First-principles data

| Crystal | System | Method | Remark | BE(Zn 2p3/2) relative to E_vac of the surface prior to adsorption (single-line experimental calibration) [eV] |
|---|---|---|---|---|
| hydroxylated wurtzite ZnO(0001), with 5.6 bridging OH per nm² | surface Zn atom (bonded to 3 O, and to Cl of the adsorbate; 1.4 Å below the adsorbate-free surface's top heavy atom) beside reacted Cl2 (split into Cl (on Zn) and Cl (on O and Zn)), coverage 0.92 per nm² | PBEsol ΔSCF on r2SCAN+rVV10 geometries | its lab check passed, but had no case like this; the slab has an unscreened polarization field; the slab's own field lowers the top's lines by roughly 0.2 eV against the substrate's; its calibration, in a metal, may not carry over; other products may be lower | 1024.44 |